| crystal | theory | result |
|---|---|---|
| B hopping along Si²⁺-O-Sn(for Si³⁺) at a Si(001)/SiO2 interface, model B (across 19: Si-O-Si 148°) at -1.2% strain | PET-MAD (a learned potential) | formation energy relative to the atom in crystalline Si 2.05 eV; energy change in the hop -0.248 eV |
| Si hopping along Si¹⁺-O-Si³⁺ at a Si(110)/SiO2 interface, model C (across 29: Si-O-Si 144°) at -4.0% strain | PET-MAD (a learned potential) | formation energy relative to the atom in crystalline Si 3.45 eV; migration barrier 1.02 eV |
| I hopping along S(for O)-Ge(for Si⁴⁺)-O in amorphous SiO2, model A (around 116: Si-O-Si 154° and 141°) | PET-MAD (a learned potential) | formation energy relative to the atom in crystalline Si -0.00819 eV; migration barrier 0.44 eV |
| Na migration along O–Pb–O (Pb substituting for Si⁴⁺) in amorphous SiO2 (model D, site 16, Si–O–Si angles 115° and 123°) | r²SCAN (CP2K, relaxed, arrangements: 3) | formation energy relative to the atom in crystalline Si -5.17 eV; energy change in the hop 0.0501 eV |
| S migration along the O-Si⁴⁺-O path in amorphous SiO2 (model C, around site 138, Si-O-Si angles 162° and 117°) | PET-MAD (a learned potential) | formation energy relative to the atom in crystalline Si 3.32 eV; energy change in the hop -2.41 eV |
| C hopping along Si⁴⁺-O-Si⁴⁺ in amorphous SiO2, model C (across 42: Si-O-Si 155°) | HSE06 | formation energy relative to the atom in crystalline Si 4.16 eV; migration barrier 0.753 eV |
| N hopping along Sn(for Si⁰)-Si¹⁺-S(for O) at a Si(111)/SiO2 interface, model A (entry 19: Si-Si 2.30 Å, Si-O-Si 135°) | PET-MAD (a learned potential) | formation energy relative to the atom in crystalline Si 0.508 eV; migration barrier 0.618 eV |
| Sb migration along the Si⁰-Si²⁺-O path at the Si(110)/SiO2 interface (model C, entry 46, Si-Si bond length 2.36 Å, Si-O-Si bond angle 141°) | HSE06 | formation energy relative to the atom in crystalline Si 3.91 eV; energy change in the hop -1.05 eV; migration barrier 0.617 eV |
| P jump between two O neighbors of Si⁴⁺ in amorphous SiO2 (structure A, around site 128, Si-O-Si = 156° and 150°) | r²SCAN (CP2K, on a learned potential's structure) | formation energy relative to the atom in crystalline Si 3.41 eV; energy change in the hop 0.404 eV |
| O hopping along Si⁰-Si²⁺-NH(for O) at a Si(111)/SiO2 interface, model A (entry 71: Si-Si 2.41 Å, Si-O-Si 148°) at -3.0% strain | HSE06 | formation energy relative to the atom in crystalline Si -1.14 eV; energy change in the hop 3.87 eV |
| Ge hopping along O-Si⁴⁺-O in amorphous SiO2 with an oxygen vacancy (around 27: Si-O-Si 123° and 166°) at +4.0% strain | PET-MAD (a learned potential) | formation energy relative to the atom in crystalline Si 0.765 eV; energy change in the hop 0.876 eV |
| As hopping along Si¹⁺-O-Sn(for Si⁴⁺) at a Si(110)/SiO2 interface, model A (across 33: Si-O-Si 160°) at -3.0% strain | r²SCAN (VASP, on a learned potential's structure, spin orbit: False) | formation energy relative to the atom in crystalline Si -0.544 eV; energy change in the hop 3.52 eV |
| N hopping along Ge(for Si⁰)-Ge(for Si¹⁺)-PH(for O) at a Si(111)/SiO2 interface, model A (entry 19: Si-Si 2.30 Å, Si-O-Si 135°) | PET-MAD (a learned potential) | formation energy relative to the atom in crystalline Si -0.384 eV; migration barrier 1.62 eV |
| silicon diffusion from Si³⁺ to Si⁴⁺ via substitutional Ge on the O site in model A of the Si(001)/SiO2 interface (across-type hop 1, ∠Si–O–Si = 118°) | HSE06 | formation energy relative to the atom in crystalline Si 2.65 eV; energy change in the hop -0.538 eV; migration barrier 0.259 eV |
| Pb hopping along Si³⁺-O-Si⁴⁺ at a rough Si(001)/SiO2 interface (across 1: Si-O-Si 115°) | PET-MAD (a learned potential) | formation energy relative to the atom in crystalline Si 1.88 eV; energy change in the hop 0.656 eV |
| rough Si(001)/SiO2 interface with As hopping via Si³⁺-O-Si³⁺ (site 21, θ(Si-O-Si) = 146°) | HSE06 | formation energy relative to the atom in crystalline Si 4.42 eV; energy change in the hop -0.571 eV; migration barrier 0 eV |
| O–Si(IV)–O migration pathway of lithium at the interface between Si(001) and SiO2 (structure B strained by -1.5%, around site 32, Si–O–Si bridges of 157° and 152°) | PET-MAD (a learned potential) | formation energy relative to the atom in crystalline Si -1.18 eV; energy change in the hop -0.145 eV |
| Se hopping along O-Si⁴⁺-O in amorphous SiO2 with an oxygen vacancy (around 105: Si-O-Si 144° and 167°) at +1.0% strain | PET-MAD (a learned potential) | formation energy relative to the atom in crystalline Si 2.21 eV; energy change in the hop -0.752 eV |
| Te hopping along O-Si⁴⁺-O in amorphous SiO2, model C (around 130: Si-O-Si 155° and 129°) | PET-MAD (a learned potential) | formation energy relative to the atom in crystalline Si 2.72 eV; energy change in the hop 0.617 eV |
| Pb migration along the O–Ge–O path (Ge substituting for Si⁴⁺) at the Si(001)/SiO2 interface (model A, around site 1, Si–O–Si angles of 118° and 132°) | PET-MAD (a learned potential) | formation energy relative to the atom in crystalline Si 1.04 eV; energy change in the hop -0.628 eV |
| Pb hopping along Si⁰-Ge(for Si³⁺)-Se(for O) at a Si(001)/SiO2 interface, model A (entry 1: Si-Si 2.39 Å, Si-O-Si 118°) at +2.5% strain | PET-MAD (a learned potential) | formation energy relative to the atom in crystalline Si 2.46 eV; energy change in the hop -1.33 eV |
| Pb migration along the Si²⁺–S–Si⁴⁺ path (S substituting for O) at a rough Si(001)/SiO2 interface (across site 26, Si–O–Si angle 159°) | PET-MAD (a learned potential) | formation energy relative to the atom in crystalline Si 0.547 eV; energy change in the hop 0.217 eV |
| interfacial B hop in Si(001)/SiO2 (model B, path Si²⁺-O-Ge, substitutional Ge at the Si⁴⁺ site, across 28, θ(Si-O-Si) = 158°, strain ε = -1.2%) | PET-MAD (a learned potential) | formation energy relative to the atom in crystalline Si 2.45 eV; energy change in the hop -1.70 eV |
| Si hopping along O-Ge(for Si⁴⁺)-CH2(for O) at a Si(111)/SiO2 interface, model A (around 16: Si-O-Si 139° and 152°) | HSE06 | formation energy relative to the atom in crystalline Si 3.00 eV; energy change in the hop 0.526 eV |